CuInSiS4 (I-4), Tm on In's site / HSE06 hybrid DFT (remark: 4f levels left out) / transition level above valence band (0/-2) 2.69 eV / transition level below conduction band (0/-2) 0.03 eV
calcite-type ScBO3, vacant O site / r2SCAN with HSE06 band edges / transition level above valence band (-1/-2) 5.93 eV / transition level below conduction band (-1/-2) 0.36 eV
AuAlSe2 (Ibam, #72), Mg substituting for Al / HSE06 hybrid DFT / transition level above valence band (0/-1) 0.07 eV / transition level below conduction band (0/-1) 1.97 eV
chalcopyrite CuAlSe2, Al-on-Se antisite / r2SCAN with HSE06 band edges / transition level above valence band (+1/0) 1.09 eV / transition level below conduction band (+1/0) 1.19 eV / transition level above valence band (0/-1) 1.84 eV / transition level below conduction band (0/-1) 0.44 eV
Lu2Ti4O11 (C2/c), interstitial Ti / HSE06 hybrid DFT / transition level above valence band (0/-1) 4.26 eV / transition level below conduction band (0/-1) 0.54 eV
beta-YF3, O substituting for F, Wyck. 4c, x/a = 0.48, y/b = 0.25, z/c = 0.91 / r2SCAN with HSE06 band edges / transition level above valence band (+1/0) 1.96 eV / transition level below conduction band (+1/0) 8.30 eV / transition level above valence band (0/-1) 4.18 eV / transition level below conduction band (0/-1) 6.07 eV
sinoite (Si2N2O), C substituting for N paired with interstitial H / PBE0 (remark: C_N–H_i(-2) is lower with its parts further apart) / transition level above valence band (0/-2) 5.92 eV
monoclinic HfO2 (P21/c, #14), Ca substituting for Hf paired with S substituting for O / HSE06 hybrid DFT (remark: Ca_Hf–S_O(+4) may not be converged) / transition level above valence band (+4/+2) 1.40 eV / transition level below conduction band (+4/+2) 4.28 eV
Fe2TiSi (Fm-3m), As on Si's site / r2SCAN with HSE06 band edges / transition level above valence band (+1/0) 1.92 eV / transition level below conduction band (+1/0) 0.01 eV
Y2ZnO4 (C2/m, #12), Y-on-Zn antisite / HSE06 hybrid DFT (remark: further charges may be stable) / transition level above valence band (+1/-1) 3.43 eV / transition level below conduction band (+1/-1) 1.20 eV / transition level above valence band (-1/-3) 3.69 eV / transition level below conduction band (-1/-3) 0.94 eV
KBOF2 (P21/c, #14), Ba substituting for K, atomic position 4e: 0.35, 0.72, 0.85 / r2SCAN with HSE06 band edges (remark: further charges may be stable) / transition level above valence band (+1/0) 6.61 eV / transition level below conduction band (+1/0) 1.50 eV
LiScO2 (I41/amd, #141), interstitial H / r2SCAN with HSE06 band edges / transition level above valence band (+1/-1) 4.31 eV / transition level below conduction band (+1/-1) 1.44 eV
AgHfO(AsO4) (C2/c, #15), vacant O site, atomic position 4e: 0, 0.07, 0.25 / r2SCAN with HSE06 band edges (remark: further charges may be stable; The perfect crystal gains by a distortion that a defect or a carrier set off in another calculation, so it is probably unstable at 0 K, and these numbers are for the undistorted form) / transition level above valence band (+2/+1) 2.56 eV / transition level below conduction band (+2/+1) 1.16 eV / transition level above valence band (+1/0) 2.67 eV / transition level below conduction band (+1/0) 1.05 eV
2H-MoSe2 (P63/mmc, #194), interstitial H / r2SCAN+rVV10 with HSE06 band edges (remark: The perfect crystal gains by a distortion that a defect or a carrier set off in another calculation, so it is probably unstable at 0 K, and these numbers are for the undistorted form) / transition level above valence band (+1/0) 0.99 eV / transition level below conduction band (+1/0) 0.49 eV
YBiO4 (P2/c, #13), Bi-on-Y antisite / HSE06 hybrid DFT (remark: further charges may be stable) / transition level above valence band (+2/0) 1.14 eV / transition level below conduction band (+2/0) 1.02 eV
black P (Cmce), Si on P's site / r2SCAN+rVV10 with HSE06 band edges / transition level above valence band (0/-1) 0.02 eV / transition level below conduction band (0/-1) 0.38 eV
ErCuS2 (Pnma), S vacancy, site 4c at 0.3 0.25 0.26 / HSE06 hybrid DFT (remark: further charges may be stable; 4f levels left out) / transition level above valence band (+2/0) 1.26 eV / transition level below conduction band (+2/0) 1.40 eV
HfSnS3 (Pnma, #62), vacant S site, Wyck. 4c, x/a = 0.27, y/b = 0.25, z/c = 0.22 / HSE06 hybrid DFT (remark: further charges may be stable) / transition level above valence band (+2/+1) 0.80 eV / transition level below conduction band (+2/+1) 0.87 eV / transition level above valence band (+1/0) 1.03 eV / transition level below conduction band (+1/0) 0.64 eV
BaZrO3 (I4/mcm, #140), vacant O site, Wyckoff position 4a (0, 0, 0.25) / HSE06 hybrid DFT (remark: further charges may be stable) / transition level above valence band (+2/+1) 3.39 eV / transition level below conduction band (+2/+1) 1.31 eV / transition level above valence band (+1/0) 4.19 eV / transition level below conduction band (+1/0) 0.51 eV
M-type LuTaO4 (C2/c, #15), Lu-on-Ta antisite / HSE06 hybrid DFT (remark: further charges may be stable) / transition level above valence band (0/-1) 0.79 eV / transition level below conduction band (0/-1) 4.93 eV / transition level above valence band (-1/-2) 1.33 eV / transition level below conduction band (-1/-2) 4.39 eV
ordered W0.5Mo0.5S2 (Cmm2, #35), Nb substituting for W / r2SCAN+rVV10 with HSE06 band edges / transition level above valence band (0/-1) 0.10 eV / transition level below conduction band (0/-1) 1.43 eV
10H-SiC (P3m1, #156), vacant C site, Wyckoff position 1a (0, 0, 0.48) / r2SCAN with HSE06 band edges / transition level above valence band (+2/+1) 1.69 eV / transition level below conduction band (+2/+1) 1.21 eV / transition level below conduction band (+1/0) 0.88 eV / transition level above valence band (0/-1) 2.78 eV / transition level below conduction band (0/-1) 0.12 eV / transition level above valence band (-1/-2) 2.87 eV
2H-MoS2, interstitial Cl / r2SCAN+rVV10 with HSE06 band edges / transition level above valence band (+1/-1) 0.53 eV / transition level below conduction band (+1/-1) 0.94 eV
Rb2NaHoF6 (I4/m, #87), Mg substituting for Na / r2SCAN with HSE06 band edges (remark: further charges may be stable; 4f levels left out) / transition level above valence band (+1/0) 8.10 eV / transition level below conduction band (+1/0) 0.79 eV